Simulation summary

- orthorhombic La3AlS6 [Pnn2, No. 34]: r2SCAN, for one domain at 0 K absolute c-axis piezoelectric strain coefficient d33 35.5 pC/N
- Ra3Ga3NbSi2O14 [P321]: r2SCAN, for one domain at 0 K absolute c-axis piezoelectric strain coefficient d33 0.0 pC/N
- cubic KMgBO3 [P2_13, No. 198]: r2SCAN, for one domain at 0 K absolute c-axis piezoelectric strain coefficient d33 0.0 pC/N
- hexagonal lithium zinc phosphide [P6_3mc, No. 186]: r2SCAN+rVV10, for one domain at 0 K absolute c-axis piezoelectric strain coefficient d33 3.4 pC/N
- NaIO3 [R3c]: r2SCAN, for one domain at 0 K absolute c-axis piezoelectric strain coefficient d33 24.3 pC/N
- orthorhombic RbNa2Nb3O9 [Pmc2_1, No. 26]: r2SCAN+rVV10, for one domain at 0 K absolute c-axis piezoelectric strain coefficient d33 19.7 pC/N
- BaZn2O3 [Cmc21]: r2SCAN, for one domain at 0 K absolute c-axis piezoelectric strain coefficient d33 6.0 pC/N
- hexagonal NaY3SiS7 [P6_3, No. 173]: r2SCAN+rVV10, for one domain at 0 K absolute c-axis piezoelectric strain coefficient d33 40.5 pC/N